Computed values

[rVV10] Hf4NbS10 (C2/m), Cl_S center (site 3 of 5), site fraction 1/30 (remark: doubtful: the cell isn't fully relaxed): density of electronic states g(E) within roughly 0.4 eV on either side of the Fermi level = 0.275 states/eV per atom
[N12] CF2Y2, (11-20)-oriented film, thickness t ≈ 7 Å (ordered-cell indices), Lu substitution at the outermost Y sites: ionization potential (IP) = 3.05 eV
[LDA] PPtS (P2_13): density of electronic states g(E) within roughly 0.4 eV on either side of the Fermi level = 0.474 states/eV per atom
[HSE06] CaO, In_Ca center, site fraction 1/27: substitutional energy = 4.91 eV
[PBEsol] CNTi3Zn (P-3m1), B_i^{0} center, supercell size: 48 atoms, reference: pure elements: formation energy = -0.59 eV
[r2SCAN] Sc4BiAs2 (P21/m): a-axis length = 3.961 Å, lattice constant b = 12.90 Å, unit-cell parameter c = 6.635 Å
[PBEsol] Al4ScY5 (P4/mmm): lowest zone-center optical phonon frequency (negative if imaginary) = 65.16 cm-1
[r²SCAN+rVV10] Al2CuNi2 (P3m1): density of electronic states g(E) within roughly 0.2 eV on either side of the Fermi level = 0.498 states/eV per atom
[r2SCAN] Fe3MgO4 (Pm-3m): magnetic moment per atom = 1.50 μB per atom
[WC] Ca2PRh3 (R-3m), Ca_Rh^{0} center, 24-atom supercell: density of electronic states g(E) within roughly 0.4 eV on either side of the Fermi level = 0.494 states/eV per atom
[HSE06] Rb2RuCl4Br2 (I4/mmm), (100) surface, 7.1 Å film: calculated energy gap = 1.73 eV
[LDA] NbO (Pm-3m), Ba_Nb center, site fraction 1/12: density of electronic states g(E) within roughly 0.4 eV on either side of the Fermi level = 0.386 states/eV per atom
[r²SCAN+SOC] PtRu (R-3m) (remark: doubtful: it includes the strain energy of another functional's geometry): formation energy = 0.00 eV/atom
[PBEsol] CN2Zn (C2), Se_N center, site fraction 1/16: total magnetic moment per cell = 1 μ_B, largest on-site spin moment = 0.155 μ_B
[HSE06] HfN2Zn (P3m1), (11-20) surface, 6.5 Å slab: E_surf = 1.57 J/m²
[PET-OMat-S (machine-learned potential)] CoGe4Hf2Nb2Ni (Cm): G_Hill = 72.91 GPa, VRH-averaged elastic modulus E = 190.6 GPa, maximum phonon frequency at Γ (simulation cell) = 325.8 cm-1, ΔE_mix vs. C2/m HfNbNiGe2 and C2/m HfNbCoGe2 = 0.010 meV/atom, Poisson's ratio from the Hill-averaged bulk and shear moduli = 0.307, longitudinal wave velocity of the polycrystalline aggregate = 5.142 km s⁻¹